substrate-free ZrO2 film with a thickness of 10 cation layers, cut parallel to the (011) plane of the polar Pca21 crystal, polar axis c, bare
functional: r2SCAN+rVV10
remark: not checked against measurements; it may have no barrier to the lower form; only metastable
cation layer 1 effective coordination number (layers numbered from the +P face): 4.5
cation layer 2 effective coordination number (layers numbered from the +P face): 6.3
cation layer 3 effective coordination number (layers numbered from the +P face): 6.6
cation layer 4 effective coordination number (layers numbered from the +P face): 6.5
cation layer 5 effective coordination number (layers numbered from the +P face): 6.4
cation layer 6 effective coordination number (layers numbered from the +P face): 6.4

10-cation-layer free-standing (001) slab of α-PbO2-structured GeO2 (Pbcn), indexed on a 4.3 × 5.3 × 4.8 Å cell, bare
functional: r2SCAN+rVV10
remark: not checked against measurements
cation layer 1 effective coordination number (layers numbered from the surface, mean of top and bottom): 4.8

unsupported (110) nanosheet of 10 cation layers taken from cubic rock-salt AlN (Fm-3m), 2×2 cell, with 5 H2O taken up on each face per 46 Å² cell
functional: r2SCAN+rVV10
remark: not checked against measurements
cation layer 1 effective coordination number (layers numbered from the surface, mean of top and bottom): 5.8
cation layer 2 effective coordination number (layers numbered from the surface, mean of top and bottom): 5.9
cation layer 3 effective coordination number (layers numbered from the surface, mean of top and bottom): 6.0
cation layer 4 effective coordination number (layers numbered from the surface, mean of top and bottom): 6.0
cation layer 5 effective coordination number (layers numbered from the surface, mean of top and bottom): 6.0

substrate-free HfO2 film with a thickness of 8 cation layers, cut parallel to the (101) plane of the polar Pca21 crystal, polar axis c, at -1.5% biaxial strain, bare
functional: r2SCAN+rVV10
remark: not checked against measurements; it may have no barrier to the lower form; only metastable
cation layer 1 effective coordination number (layers numbered from the +P face): 4.7
cation layer 2 effective coordination number (layers numbered from the +P face): 6.7
cation layer 3 effective coordination number (layers numbered from the +P face): 6.6
cation layer 4 effective coordination number (layers numbered from the +P face): 6.7
cation layer 5 effective coordination number (layers numbered from the +P face): 6.6
cation layer 6 effective coordination number (layers numbered from the +P face): 6.4

4-cation-layer (10-10) free-standing slab of La2O3 in the hexagonal P-3m1 phase, indexed on a 3.9 × 3.9 × 6.1 Å cell, 2×1 cell, with 5 H2O taken up on each face per 48 Å² cell
functional: r2SCAN+rVV10
remark: not checked against measurements
cation layer 1 effective coordination number (layers numbered from the surface, mean of top and bottom): 7.2
cation layer 2 effective coordination number (layers numbered from the surface, mean of top and bottom): 6.1